{"formula": "wurtzite aluminium nitride", "case": "Sc–N complex (Sc_Al–Nᵢ), charge +1, spin 1, about Cs symmetry, nucleus: Al with 4 N at 1.84 to 1.91 Å, 2.6 Å from the atom with the most spin, mean of 2 alike", "xc": "HSE06", "remark": "the isotropic part lacks core polarization", "aluminum-27 A-tensor principal value closest to zero [MHz]": 22.0, "²⁷Al principal hyperfine constant Aii (middle in magnitude) [MHz]": 22.4, "principal ²⁷Al hyperfine coupling of largest magnitude [MHz]": 35.9}
{"formula": "boron monoarsenide", "sg": "No. 216", "case": "C substituting for As at the B core of a 90° Shockley partial, Burgers vector 1/6⟨112⟩, line along ⟨110⟩, glide plane (111), core structure: glide set, with the double-period reconstruction, one defect per 13.5 Å of line", "xc": "r2SCAN", "remark": "this method missed its lab check in Si; the clean dislocation would itself be charged; includes the potential of a charged line, which depends on the cell", "binding energy to the dislocation in charge state -1 (positive = attractive) [eV]": 0.39}
{"formula": "hydroxyl-covered β-Ga₂O₃(010) slab with 5.8 terminal and 5.8 bridging OH per nm² of surface", "case": "C atom (in CHO2; bonded to H and 2 O) of the adsorbed product of the step OH* + HCOOH → O2CH* + H2O, coverage 0.73 per nm²", "xc": "r²SCAN+rVV10", "remark": "the product may have lower forms", "r(C-H) [Å]": 1.10, "C-O bond length (min) [Å]": 1.25, "d_max(C–O) [Å]": 1.27, "height along the surface normal, measured from the adsorbate-free slab's topmost heavy atom [Å]": 0.5}
{"formula": "polar orthorhombic (Pca21) Hf0.5Zr0.5O2", "case": "(011) film at +1% biaxial strain, one quasi-random Hf16Zr16O64 cell, uniform polarization reversal with the polar and spacer layers swapping roles", "xc": "LDA", "remark": "the same calculation in r2SCAN+rVV10 missed its lab check; real films switch at far lower fields", "Ec,int from the path's maximum slope, forward direction [MV/cm]": 14.4, "intrinsic coercive field from the maximum slope of the switching path, backward [MV/cm]": 14.4}
{"formula": "the reaction TaBr5* + H* → TaBr4* + HBr* on Si-terminated TaSi2(10-12) precovered with 13.8 H per nm²", "case": "1.53 nm² cell", "xc": "rev-vdW-DF2", "remark": "this method missed its lab check on clean surfaces' barriers; it may split as it lands; the surface itself rearranges; the barrier may be too high, as the path starts above the reactants' lowest state; the layer rearranges into a higher form than its reference, and a lower one may exist", "energy barrier measured from the isolated adsorbed reactants [eV]": 1.46}
{"formula": "4H-SiC", "sg": "P63mc", "case": "Be on Si's site next to Cl on C's site, in its lowest form at each charge", "xc": "DD-r²SCAN", "remark": "its two charges lie on unlike sites or axes; not checked against measurements", "trap level Et − Ev (+/0) [eV]": 2.62, "pressure coefficient of ε(+1/0) − EV [meV/GPa]": 8, "rate of change with pressure of EC − ET for the (+1/0) level [meV/GPa]": -5}
{"formula": "uncovered Pt(111) surface", "case": "reaction F* + H* → HF (ligand's removal by adsorbed hydrogen; following HF → F* + H*), 1.07 nm² cell", "xc": "transition-state theory on rev-vdW-DF2//r²SCAN+rVV10", "remark": "not checked against measurements; its electronic state is in doubt", "decadic logarithm of the kinetic constant for passing over the barrier, k in s⁻¹, at 100 °C": 9.3, "decadic logarithm of the kinetic constant for passing over the barrier, k in s⁻¹, at 200 °C": 10.0, "decadic logarithm of the kinetic constant for passing over the barrier, k in s⁻¹, at 300 °C": 10.5, "decadic logarithm of the kinetic constant for passing over the barrier, k in s⁻¹, at 400 °C": 10.8}
{"formula": "monoclinic hafnium(IV) oxide", "case": "C–Sn complex (C_O–Sn_Hf), on the O site with 3 Hf neighbours at a mean 2.08 Å, net spin 0 μB at charge +2 and 1 μB at charge +1, in a metastable form at charge +1", "xc": "HISS", "remark": "it has rearranged away from the named sites; one charge is never the lowest (negative U); such values missed their lab check", "Eem^vert (e⁻ capture, initial q = +2) [eV]": 0.17, "vertical photoionisation energy for electron release from charge state +1 [eV]": 2.48}
{"formula": "M-phase (P21/c) ZrO₂ (1̄11) film with 6 layers of metal ions and vacuum on both sides", "case": "with 2 H2O taken up on each face, doped with 1 Ge for Zr per 44 Å² cell, dopants in the second cation layer", "xc": "one-shot HSE06 on r²SCAN+rVV10 orbitals and geometries", "remark": "the same calculation in r2SCAN+rVV10 missed its lab check", "E_seg(Ge) vs. slab center, negative means segregation is favored [eV per Ge]": -0.109}
{"formula": "perovskite BaZrO3 with 2 Sc for Zr and 1 O vacancy in 8 formula units", "case": "lowest arrangement found, stress-free, space group P4/mmm, pseudocubic axes a ≤ b ≤ c, single domain at 0 K and fixed strain", "xc": "r²SCAN+rVV10 with PBEsol's Born charges and ε∞", "remark": "this method missed its lab check; functionals disagree on whether it's polar; its symmetry isn't settled", "min. principal dielectric constant (static)": 40.4, "intermediate principal component of the diagonalized static dielectric tensor": 40.4, "maximum principal static relative permittivity": 42.9}
{"formula": "an As vacancy near the interface of pseudomorphic In0.5Ga0.5P on GaAs(001)", "case": "7.7 Å into the GaAs from interface 1, at a site bonded to 4 Ga, Fermi level at the VBM of GaAs, against grey As", "xc": "HISS", "remark": "one site in one model; the defect moves or rebonds away from this site; not converged with the cell's size; not checked against measurements", "ΔEf, charge state -2 [eV]": 6.53, "ΔEf, charge state -3 [eV]": 7.35}
{"formula": "rutile GeO2", "sg": "P42/mnm", "case": "Tc on Ge's site, net spin 2 μB at charge +1 and 3 μB at charge 0", "xc": "DD-r²SCAN", "ΔQ in the one-dimensional configuration coordinate diagram (+1/0) [amu^½ Å]": 1.07, "peak atomic displacement for the +1/0 charge-state pair [Å]": 0.08}
{"formula": "intermetallic Ni₂Al₃", "sg": "No. 164", "case": "vacancy-assisted Ru migration, on Ni's site, paired with a vacancy of Ni, rich limits set by the pure elements or spontaneous vacancies, ignoring other compounds", "xc": "r2SCAN", "remark": "this method missed its lab check; the whole cell distorts, so it may depend on the cell's size; diffusion in real samples may be far faster", "Ea for diffusion, equilibrium cv, Ni-rich [eV]": 4.61, "Ea for diffusion, equilibrium cv, Al-rich [eV]": 3.01}
{"formula": "HF/HCl-driven aqueous cleavage of the Si-N bond in the SiO_xN_y model cluster Si(OSiH₃)₂(NH₂)-NHSiH₃", "case": "3 further explicit waters, etchant at 1 mol/L, its parts already together, an alternative to the lowest path found, associative path", "xc": "ωB97M-V/C-PCM//B3LYP-D4", "remark": "this method missed its lab check; ωB97M-V's Si-N barriers are far below those from measured etch rates", "Gibbs free energy barrier at 25 °C (largest rise from the reactants or any preceding minimum) [kJ/mol]": 43.7}
{"formula": "amorphous In-Zn-O with In:Zn = 1:2", "case": "O atom (bonded to 1 In and 3 Zn; 3.30 Å from the defect) at interstitial H (charge -1; as a hydroxyl; nearest metals Zn at 2.2 Å, Zn at 2.2 Å, Zn at 2.6 Å, In at 2.7 Å and In at 2.9 Å)", "xc": "LAK on r²SCAN geometries", "remark": "such values missed their lab check; a learned potential made the glass; it may ionize in a larger cell; metals trap two of the electrons, and in HSE06 such forms are almost never as stable as charge +1", "C_Q (e²qQ/h) of ¹⁷O [MHz]": -1.38}
{"formula": "Bi at the Cu(111)/N-terminated wurtzite AlN(0001̄) coincidence interface", "case": "one solute atom per 0.72 nm², matched at 13:9 surface cells, rotated by 13.9°, AlN strained by -2.2% and -2.2%", "xc": "PBEsol", "remark": "the same calculation in r2SCAN missed its lab check; an idealized interface, with no sites tried inside the AlN; the cell's two interfaces act on each other across the thin layer; may depend strongly on the coverage; the fracture surfaces are metastable; the conductor would break within itself first; includes a transfer of charge that parted faces wouldn't have", "Rice-Wang embrittlement energy per solute atom, signed negative for embrittlers and positive for cohesion enhancers, solute ending up on the AlN fracture surface [eV]": -3.92}
{"formula": "Cl-terminated Si(100)-(2×1) (one Cl per dimer atom)", "case": "N atom (in C6H18AlN3; bonded to 2 C and Al; one of 2 alike) of reacted Al(NMe2)3 (turned into C6H18AlClN3 (with Cl from the slab, on Si)), coverage 0.85 per nm²", "xc": "HSE06 ΔSCF on r²SCAN+rVV10 geometries", "remark": "not checked against measurements; other products may be lower", "N 1s core-electron binding energy shift (ΔCEBE) from N bonded to 2 C and Al in an isolated Al(NMe2)3 molecule [eV]": -1.22}
{"formula": "β-Si₃N₄(0001) at surface densities of 6.0 F nm⁻² and 6.0 NH nm⁻²", "case": "etch step (*N)2(*NH)SiF + FNO(g) → (*N)2SiF2 + *NH(NO) (FNO breaking the Si-N back bond (to *NH)), 1.50 nm² cell", "xc": "HSE06-D3(BJ)//r²SCAN+rVV10 with a CCSD(T) cluster correction", "remark": "r2SCAN+rVV10 missed its lab check on barriers; a lower path may exist", "activation barrier relative to the adsorbed reactants [eV]": 1.47, "transition-state energy relative to the separated reactants [eV]": 1.20, "Ea,rev [eV]": 0.40, "overall activation barrier ΔE‡ (largest uphill difference between any state and a subsequent one) [eV]": 1.47}
{"formula": "amorphous InGaZnO₄ cooled from the melt at 3 K/ps", "case": "O atom (bonded to 2 Ga and 1 Zn; 3.64 Å from the defect) at an O vacancy holding one H (charge +1; as H on metal; the missing O was bonded to 1 In, 1 Ga and 1 Zn; nearest metals Zn at 1.8 Å, In at 2.0 Å, Ga at 2.5 Å, Ga at 3.3 Å and In at 3.7 Å)", "xc": "LAK on r²SCAN geometries", "remark": "such values missed their lab check; a learned potential made the glass", "C_Q (e²qQ/h) of ¹⁷O [MHz]": 4.69}
{"formula": "the gas-phase protolysis PtH(CH3)2Cp + H2 → PtH2(CH3)Cp + CH4", "xc": "ωB97X-D3(BJ)", "molar reaction entropy ΔrS at T = 298 K and p = 1 bar [J/(mol K)]": 14.1, "change in zero-point energy on reaction [kJ/mol]": 15.6}
{"formula": "otherwise uncovered (110) surface of InP", "case": "reaction AsH3(g) + CH3* → AsH2* + CH4(g) (exchange with a surface group; the molecule's H atom bonds to the surface group's C atom, and the rest of the molecule stays on the surface) at a surface In atom, a neighbouring P bears H, 1.47 nm² cell", "xc": "r²SCAN+rVV10", "change in activation energy on including ZPE, with the adsorbed state as the initial state [eV]": -0.07, "zero-point correction to ETS, with the separated reactants as the zero of energy [eV]": -0.02, "ΔZPE_ads before reaction [eV]": 0.05, "zero-point correction to ΔE_rxn, from the separated reactants to the separated products [eV]": 0.07}
{"formula": "tetragonal (P42/nmc) Hf0.5Zr0.5O2 with Al on 3.12% of the cation sites and P on 3.12% of the cation sites", "case": "stress-free, one quasi-random Hf15Zr15AlPO64 cell", "xc": "r2SCAN", "remark": "not checked against measurements; the tetragonal cell is distorted, and is tetragonal only on average", "calculated energy band gap (counting any defect levels) [eV]": 4.64}
{"formula": "amorphous Ga-Zn-O with Ga:Zn = 2:1", "case": "O atom (bonded to 1 Ga and 2 Zn at 1.81 to 1.95 Å), defect-free, quenched sample 7", "xc": "HSE06 on r²SCAN geometries", "remark": "such values missed their lab check; a learned potential made the glass; the sign means little, as η is near 1", "C_Q (e²qQ/h) of ¹⁷O [MHz]": -4.03}
{"formula": "amorphous oxide with a metal composition of In:Ga:Zn = 1:3:6", "case": "12 O atoms (those within 4 Å of the defect) at an O vacancy (charge 0; the missing O was bonded to 1 Ga and 3 Zn; nearest metals Ga at 1.6 Å, Zn at 1.6 Å, Zn at 2.1 Å, Zn at 2.4 Å and Ga at 3.4 Å)", "xc": "r2SCAN", "remark": "not checked against measurements; a learned potential made the glass", "mean initial-state ΔEB(O 1s) relative to the same atoms with no defect [eV]": 0.03}